Calculated properties

Calculations on Lomer edge dislocation with an Ca interstitial in silicon (Si) [Fd-3m, cubic] (Burgers vector 1/2⟨110⟩, line along ⟨110⟩, glide plane (001), core structure: 5/7 ring, one defect per 15.4 Å of line) with HSE06 on r2SCAN geometries (remark: the same calculation in r2SCAN missed its lab check; the crystal between the cell's cores is strongly sheared) yield a binding energy to the dislocation (positive if they attract, charge +2) of 2.45 eV.
Calculations on selenium on the nitrogen sublattice at a threading edge dislocation with b = 1/3⟨11-20⟩ in gallium nitride (GaN) [P6_3mc, hexagonal] (Burgers vector 1/3⟨11-20⟩, line along [0001], glide plane (1-100), core structure: 5/7 ring, one defect per 10.4 Å of line) with dielectric-dependent r2SCAN hybrid on r2SCAN geometries (remark: the same calculation in r2SCAN missed its lab check in Si) yield a binding energy to the dislocation (positive if they attract, charge +1) of 2.36 eV.
Calculations on B on Al's site at the As core of the 30° Shockley partial in AlAs [F-43m] (Burgers vector 1/6⟨112⟩, line along ⟨110⟩, glide plane (111), core structure: glide set, with its core atoms paired along the line, one defect per 16.1 Å of line) with HSE06 on r2SCAN geometries (remark: the same calculation in r2SCAN missed its lab check in Si) yield a binding energy to the dislocation (positive if they attract, charge 0) of 0.32 eV.
With RPBE on PBEsol geometries, we obtain for Ar_Al at the 60° 1/2⟨110⟩ dislocation in aluminum (Al) [Fm-3m, cubic] (Burgers vector 1/2⟨110⟩, line along ⟨110⟩, glide plane (111), one defect per 8.5 Å of line) (remark: the same calculation in r2SCAN missed its lab check) a binding energy to the dislocation (positive if they attract) of 1.15 eV.
Calculations on interstitial Mo at the ⟨100⟩ edge dislocation in Mo [Im-3m] (Burgers vector ⟨100⟩, line along ⟨011⟩, glide plane (011), one defect per 8.9 Å of line) with r2SCAN on PBEsol geometries (remark: this method missed its lab check in other metals; may not be converged with the cell's size) yield a binding energy to the dislocation (positive if they attract) of 8.31 eV.
Calculations on Fe_B at the B core of the 90° Shockley partial dislocation in boron arsenide (BAs) [F-43m, cubic] (Burgers vector 1/6⟨112⟩, line along ⟨110⟩, glide plane (111), core structure: glide set, with the double-period reconstruction, one defect per 13.5 Å of line) with dielectric-dependent r2SCAN hybrid on r2SCAN geometries (remark: the same calculation in r2SCAN missed its lab check in Si) yield a binding energy to the dislocation (positive if they attract, Fermi level at mid-gap, charge 0 at the core and -1 in the bulk) of 1.28 eV.
With r²SCAN, we obtain for interstitial N at the threading edge (a-type) dislocation in SiC [P63mc] (4H polytype, Burgers vector 1/3⟨11-20⟩, line along [0001], glide plane (1-100), lowest core structure found, one defect per 10.1 Å of line) (remark: this method missed its lab check in Si; the clean core has a lower form, which was corrected for; may not be converged with the cell's size; a better reconstructed core would probably bind less) a binding energy to the dislocation (positive if they attract, charge 0) of 7.10 eV and a binding energy to the dislocation (positive if they attract, charge -1) of 7.42 eV.
With r²SCAN, we obtain for Zn on Al's site at the Sb core of the 30° Shockley partial in AlSb [F-43m] (Burgers vector 1/6⟨112⟩, line along ⟨110⟩, glide plane (111), core structure: glide set, with its core atoms paired along the line, one defect per 17.5 Å of line) (remark: this method missed its lab check in Si; includes the potential of a charged line, which depends on the cell) a binding energy to the dislocation (positive if they attract, Fermi level 0.14 eV above the valence band) of 0.30 eV and a binding energy to the dislocation (positive if they attract, Fermi level 0.78 eV above the valence band) of 0.30 eV.
Calculations on Co interstitial at the perfect screw (0°) dislocation in germanium (Ge) [Fd-3m, cubic] (Burgers vector 1/2⟨110⟩, line along ⟨110⟩, core structure: glide set, reconstructed with a double period, one defect per 16.1 Å of line) with r²SCAN (remark: this method missed its lab check in Si; the clean dislocation would itself be charged) yield a binding energy to the dislocation (positive if they attract, Fermi level 48% of the way up the gap, charge 0 at the core and +1 in the bulk) of 0.84 eV.
Calculations on interstitial lithium at the 30° Shockley partial with an indium core in indium phosphide (InP) [F-43m, cubic] (Burgers vector 1/6⟨112⟩, line along ⟨110⟩, glide plane (111), core structure: glide set, with its core atoms paired along the line, one defect per 16.7 Å of line) with r²SCAN (remark: this method missed its lab check in Si; includes the potential of a charged line, which depends on the cell) yield a binding energy to the dislocation (positive if they attract, Fermi level 0.56 eV above the valence band) of 0.36 eV and a binding energy to the dislocation (positive if they attract, Fermi level 1.01 eV above the valence band) of 0.36 eV.
Calculations on Y on Al's site at the threading mixed (a+c) dislocation in AlN [P63mc] (Burgers vector 1/3⟨11-23⟩, line along [0001], glide plane (1-100), lowest core structure found, one defect per 10.0 Å of line) with HSE06 on r2SCAN geometries (remark: the same calculation in r2SCAN missed its lab check in Si; may not be converged with the cell's size) yield a binding energy to the dislocation (positive if they attract, charge 0) of 2.61 eV.
With r²SCAN, we obtain for As on Ga's site at the P core of the 30° Shockley partial in GaP [F-43m] (Burgers vector 1/6⟨112⟩, line along ⟨110⟩, glide plane (111), core structure: glide set, with its core atoms paired along the line, one defect per 15.4 Å of line) (remark: this method missed its lab check in Si) a binding energy to the dislocation (positive if they attract, Fermi level 0.29 eV above the valence band) of 0.49 eV and a binding energy to the dislocation (positive if they attract, Fermi level 1 eV above the valence band) of 1.21 eV.
Calculations on As-site Ge at a perfect (undissociated) screw dislocation in gallium arsenide (GaAs) [F-43m, cubic] (Burgers vector 1/2⟨110⟩, line along ⟨110⟩, core structure: glide set, reconstructed with a double period, one defect per 16.0 Å of line) with r²SCAN (remark: this method missed its lab check in Si) yield a binding energy to the dislocation (positive if they attract, charge -1) of 0.51 eV.
Calculations on interstitial B at the dislocation whose line lies at 60° to its 1/2⟨110⟩ Burgers vector in platinum (Pt) [Fm-3m, cubic] (Burgers vector 1/2⟨110⟩, line along ⟨110⟩, glide plane (111), one defect per 8.3 Å of line) with r2SCAN on PBEsol geometries (remark: this method missed its lab check in other metals) yield a binding energy to the dislocation (positive if they attract) of 0.83 eV.